Calculated properties

Q: What does WC give for CoAl [No. 166] (remark: doubtful: it includes the strain energy of another functional's geometry)?
A: The ΔE relative to P2/m is 186.4 meV/atom.

Q: What does DFT-r2SCAN give for L10 CoNi [No. 123] (remark: doubtful: it includes the strain energy of another functional's geometry)?
A: The ΔE relative to P2/m is -17.65 meV/atom.

Task: estimate the AM05 result for NbMo [Pm-3m] (remark: doubtful: it includes the strain energy of another functional's geometry).
Answer: ΔE relative to P2/m -58.63 meV/atom

Q: What does DFT-PBEsol give for GaAlN2 [I41/amd]?
A: The ΔE relative to P2/m is 1.05 meV/atom.

Q: What does WC give for orthorhombic LaScO$_{3}$ [No. 62] (remark: doubtful: it includes the strain energy of another functional's geometry)?
A: The ΔE relative to P2/m is -201.8 meV/atom.

Q: What does SCAN give for RuRhAl$_{2}$ [No. 225] (remark: doubtful: it includes the strain energy of another functional's geometry)?
A: The ΔE relative to P2/m is -10.10 meV/atom.

Task: estimate the DFT-r2SCAN result for RuRh [No. 221] (remark: doubtful: it includes the strain energy of another functional's geometry).
Answer: ΔE relative to P2/m 483.9 meV/atom

Task: estimate the PBE+D3 result for LiAu [No. 166] (remark: doubtful: it includes the strain energy of another functional's geometry).
Answer: ΔE relative to P2/m 79.32 meV/atom